Calculated properties

r2SCAN on r2SCAN+rVV10 geometries run on bare Rh(111), C atom (in C2H5Zn; bonded to 3 H and C) of reacted ZnEt2 (split into C2H5Zn (on Rh) and C2H5 (on Rh)), coverage 1.01 per nm² (remark: other products may be lower) finished: ground-state partial charge on C from Bader analysis = 0.02 e
r2SCAN on r2SCAN+rVV10 geometries run on gaseous toluene, C atom (bonded to H and 2 C; the 3rd highest in binding energy of 3 such; one of 2 alike), molecule in vacuo finished: ground-state partial charge on C from Bader analysis = 0.02 e, final-state partial charge on C from Bader analysis, including the charge of the core hole = -1.23 e
r2SCAN on r2SCAN+rVV10 geometries run on dried amorphous SiO2, with strained, exposed Si and 1.4 free OH per nm², C atom (bonded to O and 2 C) of intact adsorbed acetone, coverage 0.69 per nm² (remark: one small patch, and a learned potential made the glass; the surface is metastable, as it has a lower form; at best metastable, as a reacted form is lower; less sure, as electrons probably drifted into a level that the hole pulls down) finished: final-state partial charge on C from Bader analysis, including the charge of the core hole = -0.17 e, gain in QTAIM electron population of the adsorbate due to the core hole (exaggerates the charge transfer) = 0.52
r2SCAN on r2SCAN+rVV10 geometries run on non-crystalline Al₂O₃ carrying 7.2 OH per nm² of surface, C atom (bonded to 2 H, O and C) of intact adsorbed BuOH, θ = 0.90 nm⁻² (remark: one small patch, and a learned potential made the glass; the surface is metastable, as it has a lower form) finished: ground-state partial charge on C from Bader analysis = 0.43 e, final-state partial charge on C from Bader analysis, including the charge of the core hole = -0.61 e, gain in QTAIM electron population of the adsorbate due to the core hole (exaggerates the charge transfer) = 0.11
r2SCAN on r2SCAN+rVV10 geometries run on β-Si3N4(0001) with 6.0 NH2 and 6.0 NH per nm², C atom (in C7H14HfN3; bonded to 3 H and N; one of 2 alike) of the adsorbed product of the step N-Hf(C5H5)(NMe2)2* + N2H4 → N-Hf(C5H5)(NMe2)(NHNH2)* + HNMe2 (earlier: HfCp(NMe2)3 binds at N-H and loses NMe2 as HNMe2), coverage 0.67 per nm² (remark: the product may have lower forms) finished: ground-state partial charge on C from Bader analysis = 0.39 e, final-state partial charge on C from Bader analysis, including the charge of the core hole = -0.76 e, gain in QTAIM electron population of the adsorbate due to the core hole (exaggerates the charge transfer) = 0.11, peak-to-peak variation of the initial-state carbon 1s shift among like atoms = 0.09 eV
DFT-r2SCAN run on sinoite (Si₂N₂O), pair made of the H interstitial and C incorporated on the N sublattice, charge 0, atom: C with 1 H at 1.11 Å and 3 Si at 1.82 to 1.83 Å, part of the defect finished: ground-state q_Bader(C) = -2.17 e
r2SCAN on r2SCAN+rVV10 geometries run on OH-terminated m-HfO₂(1̄11) (terminal OH: 2.3 nm⁻², bridging OH: 2.3 nm⁻²), C atom (in C2H5Zn; bonded to 2 H, C and Zn) of the adsorbed product of the step O-H* + ZnEt2 → O-ZnEt* + C2H6, θ = 0.76 nm⁻² (remark: the product may have lower forms) finished: ground-state partial charge on C from Bader analysis = -0.24 e, final-state partial charge on C from Bader analysis, including the charge of the core hole = -1.13 e, gain in QTAIM electron population of the adsorbate due to the core hole (exaggerates the charge transfer) = 0.17
r2SCAN on r2SCAN+rVV10 geometries run on (2×2)-O_hcp/Ru(0001) at θ_O = 0.25, C atom (bonded to 2 H and 2 C; one of 4 alike) of intact adsorbed HexSH, θ = 0.99 nm⁻² (remark: the hole is probably overscreened in this small cell) finished: final-state partial charge on C from Bader analysis, including the charge of the core hole = -1.07 e, gain in QTAIM electron population of the adsorbate due to the core hole (exaggerates the charge transfer) = 0.34
r2SCAN on r2SCAN+rVV10 geometries run on clean (100) surface of TiN, C atom (bonded to 3 H and Pt; one of 3 alike) of intact adsorbed Pt(MeCp)Me3, θ = 0.86 nm⁻² (remark: partly dissociated, with a bond stretched by over 18%) finished: ground-state partial charge on C from Bader analysis = -0.16 e, final-state partial charge on C from Bader analysis, including the charge of the core hole = -1.04 e, gain in QTAIM electron population of the adsorbate due to the core hole (exaggerates the charge transfer) = 0.46, peak-to-peak variation of the initial-state carbon 1s shift among like atoms = 0.46 eV
r2SCAN on r2SCAN+rVV10 geometries run on clean (110) surface of NiAl, C atom (bonded to O and Co, and to Ni of the surface; one of 2 alike) of intact adsorbed CoCp(CO)2, θ = 1.08 nm⁻² finished: ground-state partial charge on C from Bader analysis = 0.73 e, final-state partial charge on C from Bader analysis, including the charge of the core hole = 0.04 e, gain in QTAIM electron population of the adsorbate due to the core hole (exaggerates the charge transfer) = 1.05
r2SCAN on r2SCAN+rVV10 geometries run on clean Ge(100)-p(2×2) with buckled dimers, C atom (in CH3AlCl; bonded to 3 H and Al) of reacted AlMe2Cl (split into CH3AlCl (on Ge) and CH3 (on Ge)), θ = 0.78 nm⁻² (remark: other products may be lower) finished: ground-state partial charge on C from Bader analysis = -0.69 e, final-state partial charge on C from Bader analysis, including the charge of the core hole = -1.37 e, gain in QTAIM electron population of the adsorbate due to the core hole (exaggerates the charge transfer) = 0.23
r2SCAN on r2SCAN+rVV10 geometries run on Si0.5Ge0.5(100)-(2×1), with one H on each dimer atom, C atom (in C3H7O2; bonded to 2 H and 2 C) of reacted EtCOOH (turned into C3H7O2 (with H from the slab, on Si)), coverage 0.82 per nm² (remark: one random arrangement of the alloy; other products may be lower) finished: ground-state partial charge on C from Bader analysis = 0.09 e, final-state partial charge on C from Bader analysis, including the charge of the core hole = -1.07 e, gain in QTAIM electron population of the adsorbate due to the core hole (exaggerates the charge transfer) = 0.12
r2SCAN on r2SCAN+rVV10 geometries run on gaseous (2,4-dimethylpentadienyl)(ethylcyclopentadienyl)ruthenium (Ru(EtCp)(dmpd)), C atom (bonded to 3 C and Ru; C-C 1.43 to 1.50 Å, C-Ru 2.15 Å; one of 2 alike), molecule in vacuo finished: ground-state partial charge on C from Bader analysis = -0.09 e, final-state partial charge on C from Bader analysis, including the charge of the core hole = -1.19 e
r2SCAN on r2SCAN+rVV10 geometries run on bare Co(0001), C atom (in C4H9S; bonded to 2 H and 2 C; one of 2 alike) of reacted BuSH (split into C4H9S (on Co) and H (on Co)), coverage 1.19 per nm² (remark: other products may be lower) finished: ground-state partial charge on C from Bader analysis = 0.05 e, peak-to-peak variation of the initial-state carbon 1s shift among like atoms = 0.35 eV
r2SCAN on r2SCAN+rVV10 geometries run on clean W(110), C atom (bonded to H and 2 C, and to 2 W of the surface) of intact adsorbed Ru(EtCp)2, θ = 0.88 nm⁻² (remark: partly dissociated, with a bond stretched by over 18%) finished: ground-state partial charge on C from Bader analysis = -0.40 e, final-state partial charge on C from Bader analysis, including the charge of the core hole = -1.16 e, gain in QTAIM electron population of the adsorbate due to the core hole (exaggerates the charge transfer) = 0.81
r2SCAN on r2SCAN+rVV10 geometries run on clean Ir(111), C atom (bonded to H, 2 C and Pt) of intact adsorbed Pt(MeCp)Me3, θ = 0.98 nm⁻² finished: ground-state partial charge on C from Bader analysis = -0.08 e, final-state partial charge on C from Bader analysis, including the charge of the core hole = -1.22 e, gain in QTAIM electron population of the adsorbate due to the core hole (exaggerates the charge transfer) = 0.79
DFT-r2SCAN run on 4H-SiC (P6₃mc), pair made of the O interstitial and the F interstitial, 4H phase, q = -1, C lattice site with 4 C–Si distances of 1.88–1.90 Å finished: C Bader charge averaged over 3 atoms located 2.9 Å from the center of the defect = -2.69 e, C Bader charge (one atom, 3.5 Å from the defect center) = -2.71 e, C Bader charge (one atom, 3.6 Å from the defect center) = -2.71 e, Si Bader charge (one atom, 4.2 Å from the defect center) = 2.77 e, C Bader charge (one atom, 4.3 Å from the defect center) = -2.75 e
DFT-r2SCAN run on HfZrO4 (Pc), C on O's site next to F on O's site, polar orthorhombic phase, Hf and Zr in alternate (001) planes, charge +1, on the O site with 2 Zr at 2.04 to 2.16 Å and 1 Hf at 2.13 Å and the O site with 2 Hf at 2.04 to 2.13 Å and 1 Zr at 2.17 Å, atom: C with 1 O at 1.60 Å, 2 Zr at 2.15 to 2.17 Å and 2 Hf at 2.28 to 2.77 Å, part of the defect finished: ground-state q_Bader(C) = -1.02 e
r2SCAN on r2SCAN+rVV10 geometries run on bare C54-TiSi2(001), C atom (bonded to H and 2 C; 3.3 Å above the adsorbate-free surface's top heavy atom) of intact adsorbed pyridine, coverage 0.64 per nm² (remark: the thin slab distorts; the surface is metastable, as it has a lower form) finished: ground-state partial charge on C from Bader analysis = 0.02 e, final-state partial charge on C from Bader analysis, including the charge of the core hole = -1.27 e, gain in QTAIM electron population of the adsorbate due to the core hole (exaggerates the charge transfer) = 0.81
r2SCAN on r2SCAN+rVV10 geometries run on half-monolayer (2×1) phase of O in triply coordinated sites on Mo(110), C atom (bonded to H, 2 C and Hf; one of 5 alike) of intact adsorbed HfCp(NMe2)3, θ = 0.89 nm⁻² (remark: at best metastable, as a reacted form is lower) finished: ground-state partial charge on C from Bader analysis = -0.19 e, peak-to-peak variation of the initial-state carbon 1s shift among like atoms = 0.14 eV
r2SCAN on r2SCAN+rVV10 geometries run on clean (110) surface of RuAl, C atom (bonded to 3 H, and to Al and 2 Ru of the surface) of intact adsorbed CH3, θ = 1.00 nm⁻² finished: ground-state partial charge on C from Bader analysis = -0.57 e, final-state partial charge on C from Bader analysis, including the charge of the core hole = -1.30 e, gain in QTAIM electron population of the adsorbate due to the core hole (exaggerates the charge transfer) = 0.60
DFT-r2SCAN run on β-Ga₂O₃, pair made of a Ga self-interstitial and C incorporated on the O sublattice, charge +1, on the Ga site with 4 O at 1.84 to 1.87 Å and the O site with 3 Ga at 1.84 to 1.94 Å, atom: C with 4 Ga at 1.82 to 1.94 Å, part of the defect finished: ground-state q_Bader(C) = -1.52 e
r2SCAN on r2SCAN+rVV10 geometries run on amorphous InGaZnO4 with 6.9 OH per nm², C atom (in CH4GaO; bonded to 3 H and Ga) of the adsorbed product of the step O-GaMe2* + H2O → O-GaMe(OH)* + CH4 (earlier: GaMe3 binds at O-H and loses Me as CH4), coverage 0.86 per nm² (remark: one small patch, and a learned potential made the glass; the surface is metastable, as it has a lower form; the product may have lower forms) finished: ground-state partial charge on C from Bader analysis = -0.45 e, final-state partial charge on C from Bader analysis, including the charge of the core hole = -1.21 e, gain in QTAIM electron population of the adsorbate due to the core hole (exaggerates the charge transfer) = 0.23
r2SCAN on r2SCAN+rVV10 geometries run on clean Si(100)-p(2×2) with buckled dimers, C atom (in C2H6N; bonded to 3 H and N; one of 2 alike) of reacted SiH3(NMe2) (split into SiH3 (on Si) and C2H6N (on Si)), θ = 0.85 nm⁻² (remark: other products may be lower) finished: ground-state partial charge on C from Bader analysis = 0.32 e, final-state partial charge on C from Bader analysis, including the charge of the core hole = -0.77 e, gain in QTAIM electron population of the adsorbate due to the core hole (exaggerates the charge transfer) = 0.22